{"formula": "amorphous InGaZnO₄", "case": "O atom (neighbours Ga at 1.94 Å (which has 5 O), Zn at 2.14 Å (5 O), In at 2.17 Å (5 O), In at 2.49 Å (3 O); 3.24 Å from the defect) at an O vacancy with one H 2.7 Å away (charge 0; as H on metal; the missing O was bonded to 1 In, 1 Ga and 1 Zn; the metals nearest to the vacant site are In at 2.0 Å, Zn at 2.1 Å, Zn at 2.3 Å, Zn at 3.1 Å and In at 3.2 Å)", "xc": "HSE06 on r²SCAN geometries", "remark": "not checked against measurements; a learned potential made the glass; the structure isn't a minimum in HSE06; it may ionize in a larger cell; this form is never the stable one in HSE06", "¹⁷O a_iso [MHz]": -42.3, "principal ¹⁷O HFCC (smallest in magnitude) [MHz]": -35.5, "¹⁷O hyperfine principal value (intermediate in magnitude) [MHz]": -35.7, "¹⁷O HFC tensor principal value of greatest magnitude [MHz]": -55.5}
{"formula": "amorphous In-Ga-Zn oxide (In:Ga:Zn = 1:3:2)", "case": "O atom (neighbours Ga at 2.01 Å (which has 5 O), Zn at 2.04 Å (4 O), In at 2.20 Å (4 O), In at 2.20 Å (5 O); 3.93 Å from the defect) at an O vacancy holding one H (charge 0; as H on metal; the missing O was bonded to 1 In and 2 Ga; nearest metals Ga at 1.8 Å, Ga at 2.0 Å, In at 2.4 Å, Zn at 3.3 Å and In at 3.6 Å)", "xc": "HSE06 on r²SCAN geometries", "remark": "not checked against measurements; a learned potential made the glass; this form is never the stable one in HSE06", "¹⁷O a_iso [MHz]": -127, "principal ¹⁷O HFCC (smallest in magnitude) [MHz]": -107, "¹⁷O hyperfine principal value (intermediate in magnitude) [MHz]": -107, "¹⁷O HFC tensor principal value of greatest magnitude [MHz]": -168}
{"formula": "amorphous multicomponent oxide with In, Ga and Zn cations in a mole ratio of 1:2:1", "case": "O atom (neighbours In at 2.11 Å (which has 5 O), Zn at 2.13 Å (5 O), In at 2.16 Å (5 O), In at 2.23 Å (6 O); 3.18 Å from the defect) at an O vacancy holding one H (charge 0; as H on metal; the missing O was bonded to 1 In, 2 Ga and 1 Zn; nearest metals Ga at 1.8 Å, In at 1.9 Å, Zn at 2.6 Å, Ga at 2.6 Å and In at 3.6 Å)", "xc": "r2SCAN", "remark": "not checked against measurements; a learned potential made the glass; this form is never the stable one in HSE06", "¹⁷O a_iso [MHz]": -25.8, "principal ¹⁷O HFCC (smallest in magnitude) [MHz]": -15.6, "¹⁷O hyperfine principal value (intermediate in magnitude) [MHz]": -15.7, "¹⁷O HFC tensor principal value of greatest magnitude [MHz]": -46.1}
{"formula": "amorphous multicomponent oxide with In, Ga and Zn cations in a mole ratio of 1:4:1", "case": "O atom (neighbours Ga at 1.87 Å (which has 4 O), Ga at 1.92 Å (4 O), Ga at 1.93 Å (3 O); 2.7 Å from the defect) at an O vacancy holding one H (charge 0; as H on metal; the missing O was bonded to 1 In and 2 Ga; nearest metals Ga at 1.7 Å, In at 2.2 Å, Ga at 2.9 Å, Ga at 3.2 Å and Ga at 3.6 Å)", "xc": "HSE06 on r²SCAN geometries", "remark": "not checked against measurements; a learned potential made the glass; it may ionize in a larger cell; this form is never the stable one in HSE06", "¹⁷O a_iso [MHz]": -157, "principal ¹⁷O HFCC (smallest in magnitude) [MHz]": -142, "¹⁷O hyperfine principal value (intermediate in magnitude) [MHz]": -144, "¹⁷O HFC tensor principal value of greatest magnitude [MHz]": -186}
{"formula": "amorphous In-Ga oxide (In:Ga = 1:2)", "case": "O atom (neighbours Ga at 1.84 Å (which has 4 O), In at 2.10 Å (5 O), In at 2.12 Å (6 O); 3.93 Å from the defect) at an O vacancy holding one H (charge 0; as H on metal; the missing O was bonded to 1 In and 2 Ga; nearest metals Ga at 1.7 Å, Ga at 1.9 Å, Ga at 3.0 Å, Ga at 3.2 Å and In at 3.3 Å)", "xc": "HSE06 on r²SCAN geometries", "remark": "not checked against measurements; a learned potential made the glass; it may ionize in a larger cell; this form is never the stable one in HSE06", "¹⁷O a_iso [MHz]": -58.6, "principal ¹⁷O HFCC (smallest in magnitude) [MHz]": -50.1, "¹⁷O hyperfine principal value (intermediate in magnitude) [MHz]": -50.5, "¹⁷O HFC tensor principal value of greatest magnitude [MHz]": -75.1}
{"formula": "amorphous indium gallium oxide with an atomic In:Ga ratio of 1:5", "case": "O atom (neighbours Ga at 1.85 Å (which has 4 O), Ga at 1.93 Å (5 O), Ga at 1.99 Å (4 O); 2.76 Å from the defect) at an O vacancy holding one H (charge 0; as H on metal; the missing O was bonded to 3 Ga; nearest metals Ga at 1.8 Å, Ga at 2.1 Å, Ga at 2.1 Å, In at 3.2 Å and Ga at 3.4 Å)", "xc": "HSE06 on r²SCAN geometries", "remark": "not checked against measurements; a learned potential made the glass; it may ionize in a larger cell; this form is never the stable one in HSE06", "¹⁷O a_iso [MHz]": -82.0, "principal ¹⁷O HFCC (smallest in magnitude) [MHz]": -76.0, "¹⁷O hyperfine principal value (intermediate in magnitude) [MHz]": -76.5, "¹⁷O HFC tensor principal value of greatest magnitude [MHz]": -93.5}